We ran r²SCAN on YPt2Ge [Cmcm] and found that its lightness in the CIE L*a*b* color space is 74, its a* is 1, its CIE 1976 b* coordinate is -1 and its C* is 1.
When cubic YZrMo4 [F-43m] is calculated with r²SCAN, the lightness in the CIE L*a*b* color space is 86, the a* is -3, the CIE 1976 b* coordinate is 3 and the C* is 4.
We ran r²SCAN on MgGa2Al6 [C2/m] and found that its lightness in the CIE L*a*b* color space is 96, its a* is 0.00, its CIE 1976 b* coordinate is -1 and its C* is 1.
We ran r²SCAN on cubic CaScZnGa [F-43m] and found that its lightness in the CIE L*a*b* color space is 77, its a* is 3, its CIE 1976 b* coordinate is -2 and its C* is 3.
When ScZrAl2 [Pmma] is calculated with r²SCAN, the lightness in the CIE L*a*b* color space is 78, the a* is 1, the CIE 1976 b* coordinate is 3 and the C* is 4.
When Y4CTe3 [Cmmm] is calculated with r2SCAN+rVV10, the lightness in the CIE L*a*b* color space is 61, the a* is 2, the CIE 1976 b* coordinate is 5 and the C* is 5.
When hexagonal LuNi5 [P6/mmm] is calculated with r²SCAN, the lightness in the CIE L*a*b* color space is 81, the a* is 2, the CIE 1976 b* coordinate is 0.00 and the C* is 2.
We ran r²SCAN on CoGe [P6/mmm] and found that its lightness in the CIE L*a*b* color space is 75, its a* is 8, its CIE 1976 b* coordinate is 10 and its C* is 13.